Calculated properties

Al-for-W substitution in a freestanding 2H-phase WSe2 monolayer; r2SCAN+rVV10 (remark: such values missed their lab check); transition level ε(-1/-2) measured from the VBM: 1.80 eV; transition level ε(-1/-2) measured down from the CBM: -0.10 eV; vacuum-aligned ε(-1/-2): -3.55 eV
monoclinic hafnium oxide, V_Hf, net spin 1 μB at charge -1 and 0 μB at charge -2, in a metastable form at charge -1; HSE06 hybrid DFT (remark: one charge is never the lowest (negative U)); transition level ε(-1/-2) measured from the VBM: 2.04 eV; transition level ε(-1/-2) measured down from the CBM: 3.68 eV
monoclinic gallium oxide, Ca_Ga, on the 4i site with 6 O neighbours at a mean 2.00 Å; r2SCAN with HSE06 band edges + a polaron self-interaction correction (remark: the host's gap may be too narrow; this method missed its lab check); transition level ε(0/-1) measured from the VBM: 1.24 eV; transition level ε(0/-1) measured down from the CBM: 2.96 eV
2H-MoTe2 in P63/mmc, Y on Mo's site; HSE06 hybrid DFT (remark: the carriers may be the host's own; not checked against measurements); transition level ε(0/-1) measured from the VBM: 0.41 eV; transition level ε(0/-1) measured down from the CBM: 0.80 eV; transition level ε(-1/-2) measured from the VBM: 0.75 eV; transition level ε(-1/-2) measured down from the CBM: 0.46 eV
orthorhombic GeAsSe in No. 52, Si_Se; G0W0 from r2SCAN + r2SCAN+rVV10 relaxation energies (remark: not converged with the cell's size; not checked against measurements); transition level ε(+2/0) measured from the VBM: 0.56 eV
tetragonal lead titanate in No. 99, As_Ti; r2SCAN with HSE06 band edges (remark: the host's gap is unsure; this method missed its lab check); transition level ε(+1/-1) measured from the VBM: 1.88 eV; transition level ε(+1/-1) measured down from the CBM: 1.17 eV
rutile titanium dioxide in No. 136, Ru_Ti; G0W0 from r2SCAN + r2SCAN relaxation energies (remark: less sure for a partly filled d or f shell; the host's gap is unsure; a doubtful quasiparticle; not converged with the cell's size; not checked against measurements); transition level ε(+4/+3) measured from the VBM: 0.15 eV
zinc-blende aluminum arsenide in No. 216, Ru_i; r2SCAN with HSE06 band edges (remark: a lower state may be missing; less sure for a partly filled d or f shell); transition level ε(+2/+1) measured from the VBM: 0.60 eV; transition level ε(+2/+1) measured down from the CBM: 1.49 eV; transition level ε(+1/0) measured from the VBM: 1.04 eV; transition level ε(+1/0) measured down from the CBM: 1.05 eV
Se on Ga's site in free-standing monolayer GaSe; r2SCAN+rVV10 (remark: such values missed their lab check); transition level ε(+1/0) measured from the VBM: 0.15 eV; transition level ε(+1/0) measured down from the CBM: 2.44 eV; vacuum-aligned ε(+1/0): -5.93 eV; transition level ε(0/-1) measured from the VBM: 0.98 eV; transition level ε(0/-1) measured down from the CBM: 1.61 eV; vacuum-aligned ε(0/-1): -5.10 eV
monoclinic IGZO in No. 10, nearest-neighbor V_O–V_Ga pair, with its cations ordered, on the O site with 2 Ga + 2 Zn neighbours at a mean 1.99 Å, net spin 2 μB at charge +1 and 1 μB at charge 0; r2SCAN meta-GGA (remark: one charge is never the lowest (negative U); this method missed its lab check); transition level ε(+1/0) measured from the VBM: 0.12 eV; transition level ε(+1/0) measured down from the CBM: 1.67 eV
zinc-blende Ge0.5Si0.5, Cu_i; HSE06 hybrid DFT (remark: a lower state may be missing; a less sure level; may be too deep; less sure for a partly filled d or f shell; this method missed its lab check); transition level ε(+1/0) measured from the VBM: 0.91 eV; transition level ε(+1/0) measured down from the CBM: 0.18 eV
2H-molybdenum disulfide in No. 194, Br_S; HSE06 hybrid DFT (remark: a charge may not be stable; this method missed its lab check); transition level ε(0/-1) measured from the VBM: 1.41 eV; transition level ε(0/-1) measured down from the CBM: 0.04 eV
triclinic ordered GeSe0.75S0.25 in No. 2, Hf_Ge, an ordered alloy, on the 2i site with 1 S + 2 Se neighbours at a mean 2.53 Å; DD-RSH-CAM (remark: a lower state may be missing; spin-orbit coupling matters here, and is left out; a less sure level; less sure for a partly filled d or f shell); transition level ε(+2/+1) measured from the VBM: 0.78 eV; transition level ε(+2/+1) measured down from the CBM: 0.63 eV; transition level ε(+1/0) measured from the VBM: 1.02 eV; transition level ε(+1/0) measured down from the CBM: 0.39 eV
hexagonal boron nitride, Sb_B; HSE06 hybrid DFT (remark: the host's gap may be too narrow); transition level ε(+2/+1) measured from the VBM: 0.39 eV; transition level ε(+2/+1) measured down from the CBM: 5.12 eV; transition level ε(+1/0) measured from the VBM: 0.70 eV; transition level ε(+1/0) measured down from the CBM: 4.82 eV; transition level ε(0/-2) measured from the VBM: 4.94 eV; transition level ε(0/-2) measured down from the CBM: 0.58 eV
diamond-cubic germanium, N_i; DD-RSH-CAM + a hydrogenic model with r2SCAN's band mass (remark: an unsure finite-size correction; a lower state may be missing; spin-orbit coupling matters here, and is left out; this method missed its lab check); transition level ε(0/-1) measured from the VBM: 0.01 eV; transition level ε(0/-1) measured down from the CBM: 0.70 eV
B-niobium pentoxide in No. 15, Al_i; r2SCAN with HSE06 band edges + a polaron self-interaction correction (remark: a lower state may be missing; the host's gap is unsure); transition level ε(+3/+2) measured from the VBM: 3.45 eV; transition level ε(+3/+2) measured down from the CBM: 0.61 eV